Calculated properties

crystal; case; theory; remark; result
Si(100)-(2×1), with one OH and one H on each dimer, and every OH on the same side of the row; "Cl atom (in Cl3Hf; bonded to Hf; one of 3 alike) of the adsorbed product of the step O-H* + HfCl4 → O-HfCl3* + HCl, coverage 0.85 per nm²"; r2SCAN+rVV10; the product may have lower forms; "bond length Cl-Hf 2.36 Å; height above the adsorbate-free surface's top heavy atom 2.6 Å"
rutile TiO2 with 1 Al for Ti and 1 Ta for Ti in 8 formula units; lowest arrangement found, (110) film clamped to the lattice of SnO2, space group Cm, the ideal rutile cell's axes a ≤ b; PBEsol on r2SCAN+rVV10 geometries; "this method missed its lab check; functionals give different space groups; for one orientation of the dopants"; "optical permittivity along a 6.28; optical permittivity along b 6.28; optical permittivity along c 6.66"
amorphous indium gallium zinc oxide with an atomic ratio of In:Ga:Zn = 1:1:2; "Zn atom (bonded to 4 O; 2.41 Å from the defect) at interstitial H (charge -1; as a hydroxyl; nearest metals Zn at 2.3 Å, Zn at 2.4 Å, In at 2.5 Å, Ga at 2.6 Å and Ga at 2.8 Å)"; LAK on r2SCAN geometries; "such values missed their lab check; a learned potential made the glass; it may ionize in a larger cell; metals trap two of the electrons, and in HSE06 such forms are almost never as stable as charge +1"; quadrupole coupling C_Q of ⁶⁷Zn 18.6 MHz
a Si dangling bond (backed by three O) near the interface of SiO2 on Si(001) (model 2); 2.6 Å into the amorphous SiO2 from interface 1, total charge 0, reaction: Si-H + H′2 → Si-H′ + HH′; r2SCAN + harmonic transition-state theory; "one path at one site in one model; only H's modes are counted; no tunnelling; the same calculation in HSE06 missed its lab check"; "kinetic isotope effect on the forward rate, hydrogen over deuterium (at 125 °C) 1.6; kinetic isotope effect on the forward rate, hydrogen over deuterium (at 400 °C) 1.8; kinetic isotope effect on the reverse rate, hydrogen over deuterium (at 125 °C) 1.7; kinetic isotope effect on the reverse rate, hydrogen over deuterium (at 400 °C) 1.9"
clean ruthenium (0001) surface; "reaction C5HF6O2* + H2 → Hhfac + H* at a full inhibitor layer of hexafluoroacetylacetone (enol) (bound by Hhfac → C5HO2F6* + ½ H2; 2.5 per nm²), cell footprint 1.57 nm²"; r2SCAN+rVV10; this method missed its lab check on layers' densities and losses; "transition-state energy (relative to the separated reactants) 0.17 eV; reaction energy (from the separated reactants to the adsorbed products) -0.70 eV; reaction energy (from the separated reactants to the separated products) 1.77 eV; desorption energy of the gaseous product 2.47 eV"
low-density non-crystalline InGaZnO4 (mass density 5.53 g/cm³); "O atom (bonded to 4 In; 3.05 Å from the defect) at an O vacancy holding one H (charge -1; as H on metal; the missing O was bonded to 2 In, 1 Ga and 1 Zn; nearest metals Zn at 1.9 Å, Ga at 2.0 Å, In at 2.6 Å, In at 2.8 Å and Ga at 3.2 Å)"; LAK on r2SCAN geometries; "such values missed their lab check; a learned potential made the glass; metals trap two of the electrons, and in HSE06 such forms are almost never as stable as charge +1"; quadrupole coupling C_Q of ¹⁷O 1.83 MHz
H substituting for one Al atom in the outermost atomic layer of Al-terminated Al3Ta(110); H sits at the side of the vacancy, whose formation is included; BEEF-vdW on rescaled rev-vdW-DF2 geometries; the same calculation in rev-vdW-DF2 missed its lab check on pure metals; "substitution energy (H taken from gaseous ½ H2, Al returned to solid Al) 1.08 eV; segregation energy (from the like site 5.3 Å deep, negative if this site is favored) -1.47 eV"
monoclinic HfO2; defect pair of substitutional aluminum on the hafnium site and a hydrogen interstitial defect (Al_Hf–H_i), charge -2, C1 symmetry, local vibrational mode: the 2nd highest of 3; r²SCAN; -; "isotope shift of the harmonic wavenumber (D in place of the defect's H) -360.3 cm-1; harmonic H/D wavenumber ratio (D in place of the defect's H) 1.378"
SiIOC(CH3)(CHC(CH3)(O))* → SiOC(CH3)(CHC(CH3)(O))* + I* on Ni/Si-terminated NiSi(111); -; rev-vdW-DF2; -; "Si-I distance in the transition state (breaking bond) 2.91 Å; magnitude of the transition state's imaginary frequency (rigid slab) 61 cm-1; net Bader charge on the adsorbate in the transition state -2.54 e; zero-point correction to the forward barrier -0.02 eV"
single gas-phase pair of neutral Ag and Pb atoms; lowest electronic state found, head-on collision, vs. center-of-mass energy; scalar-relativistic MP2; not checked against measurements; distance of closest approach (at 300 eV) 1.021 Å
amorphous hydrogenated silicon carbonitride (a-SiCN:H) containing 39 at.% hydrogen (Si36N22C28H54 model); one Kr atom, at rest in the lowest-energy site of one cell, centered 2.37 Å from the nearest atom of the pristine glass, shortest contact Kr–H 2.42 Å; r2SCAN+rVV10; the glass is a bond-switching model; "Bader charge of Kr 0.00 e; largest displacement of an atom of the glass 0.17 Å; strain energy of the glass 0.04 eV"
amorphous Ta4N; -; r²SCAN; "not checked against measurements; a learned potential made the glass"; "density 15.50 g/cm³; rough bulk modulus 220 GPa"
β-Si3N4(0001) with 6.0 × 10¹⁴ cm⁻² OH and 6.0 × 10¹⁴ cm⁻² NH; reaction O-H* + HfCp2Me2 → O-Hf(C5H5)Me2* + CpH (HfCp2Me2 = bis(cyclopentadienyl)dimethylhafnium), 1.50 nm² slab cell, gas phase at 10 Pa; transition-state theory on optB88-vdW//r2SCAN+rVV10; "r2SCAN+rVV10 missed its lab check on sticking probabilities; the slab has a lower form; with estimated vibrations"; log10 of the rate constant of the reaction from the adsorbed state in s⁻¹ (250 °C) -2.5
transition structure for the gas-phase addition of HN(CH3)2 to the OSiH2OSiH2OSiH2 ring to form CH3N(CH3)SiH2OSiH2OSiH2OH; "singlet path; second reactant: a molecular model of a siloxane ring of three Si; surface modeled: silica"; ωB97X-D3(BJ); -; "H-N distance (breaking bond) 1.10 Å; H-N Mayer bond order (breaking bond) 0.75; Si-O distance (breaking bond) 2.53 Å; Si-O Mayer bond order (breaking bond) 0.21; H-O distance (forming bond) 1.44 Å; H-O Mayer bond order (forming bond) 0.25"
TiN(111) covered by 2/3 ML O + 1/3 ML OH, both on the N sites that continue the bulk lattice; "surface O atom (bonded to 3 Ti; 0.1 Å below the adsorbate-free surface's top heavy atom) beside the adsorbed product of the step O-H* + MoO2Cl2 → O-MoO2Cl* + HCl, adsorbed at a surface density of 1.08 × 10¹⁴ per cm²"; PBEsol ΔSCF on r2SCAN+rVV10 geometries; "its lab check passed, but had no case like this; an idealized termination; the product may have lower forms"; core-level O 1s binding energy (from the Fermi level, calibrated to one measured line) 530.20 eV
amorphous indium gallium zinc oxide with an atomic ratio of In:Ga:Zn = 1:2:1; "O atom (bonded to 3 Ga; 2.88 Å from the defect) at an O vacancy (charge +2; the missing O was bonded to 1 In and 2 Ga; nearest metals In at 1.8 Å, Ga at 2.1 Å, Ga at 2.9 Å, Zn at 3.2 Å and Ga at 3.3 Å)"; LAK on r2SCAN geometries; "such values missed their lab check; a learned potential made the glass"; quadrupole coupling C_Q of ¹⁷O 3.14 MHz